Computed values

glassy InGaZnO4, Zn atom (neighbours O at 1.98, 2.04, 2.11 and 2.14 Å; H at 1.69 Å; nearest metal In at 2.89 Å; 1.69 Å from the defect) at an O vacancy holding one H (charge -1; as H on metal; the missing O was bonded to 3 In and 1 Zn; nearest metals In at 2.1 Å, In at 2.1 Å, In at 2.4 Å, Zn at 2.4 Å and Zn at 3.0 Å)
functional: DFT (r2SCAN)
remark: not checked against measurements; a learned potential made the glass; it may ionize in a larger cell; metals trap two of the electrons, and in HSE06 such forms are almost never as stable as charge +1; without the cell's charged background, about 0.2 eV higher per unit of positive charge; with the core hole its sign may differ
initial-state Zn 1s core-level shift (CLS) from the mean Zn binding energy in the defect-free film: 0.21 eV
initial-state contribution to the Zn 1s binding energy shift, referenced to the same atom with no defect present: 0.20 eV

amorphous ternary oxide containing indium and zinc in a mole ratio of 1 to 1, Zn atom (bonded to 4 O; 2.94 Å from the defect) at interstitial H (charge -1; as H on metal; nearest metals In at 1.8 Å, In at 2.7 Å, Zn at 2.9 Å, In at 2.9 Å and Zn at 3.5 Å)
functional: DFT (r2SCAN)
remark: not checked against measurements; a learned potential made the glass; the structure isn't a minimum in HSE06; usually not the lowest form at this charge; without the cell's charged background, about 0.2 eV higher per unit of positive charge; with the core hole its sign may differ
initial-state Zn 1s core-level shift (CLS) from the mean Zn binding energy in the defect-free film: -0.07 eV
initial-state contribution to the Zn 1s binding energy shift, referenced to the same atom with no defect present: -0.17 eV

amorphous ternary oxide containing gallium and zinc in a mole ratio of 1 to 2, Zn atom (bonded to 4 O; 3.77 Å from the defect) at an O vacancy with one H 4.0 Å away (charge -1; as H on metal; the missing O was bonded to 1 Ga and 2 Zn; the metals nearest to the vacant site are Zn at 1.4 Å, Zn at 1.7 Å, Ga at 2.1 Å, Ga at 3.1 Å and Zn at 3.2 Å)
functional: DFT (r2SCAN)
remark: not checked against measurements; a learned potential made the glass; metals trap two of the electrons, and in HSE06 such forms are almost never as stable as charge +1; without the cell's charged background, about 0.2 eV higher per unit of positive charge; with the core hole its sign may differ
initial-state Zn 1s core-level shift (CLS) from the mean Zn binding energy in the defect-free film: 0.04 eV
initial-state contribution to the Zn 1s binding energy shift, referenced to the same atom with no defect present: 0.01 eV

non-crystalline In–Ga–Zn oxide with [In]:[Ga]:[Zn] = 5:1:3, Zn atom (bonded to 4 O; 3.84 Å from the defect) at an O vacancy holding two H (charge +2; as one H on metal and a hydroxyl; the missing O was bonded to 2 In, 1 Ga and 1 Zn; nearest metals In at 2.2 Å, Zn at 2.2 Å, In at 2.3 Å, Ga at 2.3 Å and In at 3.4 Å)
functional: DFT (r2SCAN)
remark: not checked against measurements; a learned potential made the glass; without the cell's charged background, about 0.2 eV higher per unit of positive charge; with the core hole its sign may differ
initial-state Zn 1s core-level shift (CLS) from the mean Zn binding energy in the defect-free film: -0.04 eV
initial-state contribution to the Zn 1s binding energy shift, referenced to the same atom with no defect present: 0.19 eV